Computed values

With r²SCAN on HSE06 geometries, we obtain for In on Ga's site next to a vacancy of Ga in beta-Ga2O3 (C2/m) (charge -1, spin 1, on the Ga site with 4 O at a mean 1.84 Å and the Ga site with 6 O at a mean 2.00 Å, about Cs symmetry, nucleus: O with 2 Ga at 1.97 to 1.98 Å, 7.45 Å from the atom with the most spin) (remark: in a test radical the isotropic part was over 25% off the all-electron value) an isotropic hyperfine interaction with the oxygen-17 nucleus of -51.1 MHz and an A_dip(¹⁷O) (A∥ = A_iso + 2A_dip) of -64.9 MHz.
With HSE06, we obtain for Hf-site Ba neighboring Cu in an interstitial position in m-HfO2 (charge +1, spin 1, about C1 symmetry, nucleus: O with 1 Cu at 1.93 Å and 3 Hf at 2.12 to 2.19 Å, 1.93 Å from the atom with the most spin) an isotropic hyperfine interaction with the oxygen-17 nucleus of -17.4 MHz, an A_dip(¹⁷O) (A∥ = A_iso + 2A_dip) of -8.89 MHz, a nuclear quadrupole coupling constant of ¹⁷O of -3.10 MHz, an EFG asymmetry (Vxx − Vyy)/Vzz of 0.64, a Voronoi atomic spin population ρ of 0.097 electrons and an integrated s spin density inside the atomic PAW sphere of 0.005 electrons.
With r²SCAN on HSE06 geometries, we obtain for Mg-site B neighboring Mg-site Li in rock-salt MgO (charge -1, spin 1/2, about Cs symmetry, nucleus: O with 6 Mg at 2.04 to 2.12 Å, 4.16 Å from the atom with the most spin, mean of 2 alike) (remark: in a test radical the isotropic part was over 25% off the all-electron value) an isotropic hyperfine interaction with the oxygen-17 nucleus of -7.30 MHz and an A_dip(¹⁷O) (A∥ = A_iso + 2A_dip) of -0.36 MHz.
Calculations on O-site S in corundum (Al2O3) (charge +1, spin 1/2, about C2 symmetry, nucleus: O with 4 Al at 1.87 to 2.00 Å, 2.67 Å from the atom with the most spin, mean of 2 alike) with HSE06 (remark: this charge is never the stable one) yield an isotropic hyperfine interaction with the oxygen-17 nucleus of -7.92 MHz, an A_dip(¹⁷O) (A∥ = A_iso + 2A_dip) of -6.94 MHz, a nuclear quadrupole coupling constant of ¹⁷O of 2.53 MHz, an EFG asymmetry (Vxx − Vyy)/Vzz of 0.24, a Voronoi atomic spin population ρ of 0.039 electrons and an integrated s spin density inside the atomic PAW sphere of 0.001 electrons.
With HSE06, we obtain for Zr-site Pb in monoclinic ZrO2 (P21/c) (charge +1, spin 1/2, about C1 symmetry, nucleus: O with 3 Zr at 2.12 to 2.17 Å and 1 O at 2.31 Å, 2.31 Å from the atom with the most spin) an isotropic hyperfine interaction with the oxygen-17 nucleus of -55.0 MHz, an A_dip(¹⁷O) (A∥ = A_iso + 2A_dip) of -62.8 MHz, a nuclear quadrupole coupling constant of ¹⁷O of -6.36 MHz, an EFG asymmetry (Vxx − Vyy)/Vzz of 0.22, a Voronoi atomic spin population ρ of 0.392 electrons and an integrated s spin density inside the atomic PAW sphere of 0.009 electrons.
With PBEsol on HSE06 geometries, we obtain for Zr-site Al neighboring Hf-site Ti in ordered Hf0.5Zr0.5O2 (Pc) (polar orthorhombic phase, Hf and Zr in alternate (001) planes, charge 0, spin 1/2, about C1 symmetry, nucleus: O with 1 Al at 1.97 Å, 1 Hf at 2.31 Å and 1 Zr at 2.46 Å, with the most spin) (remark: a lower, rearranged state exists) an isotropic hyperfine interaction with the oxygen-17 nucleus of -27.4 MHz, an A_dip(¹⁷O) (A∥ = A_iso + 2A_dip) of -93.8 MHz, a nuclear quadrupole coupling constant of ¹⁷O of -9.16 MHz and a Voronoi atomic spin population ρ of 0.632 electrons.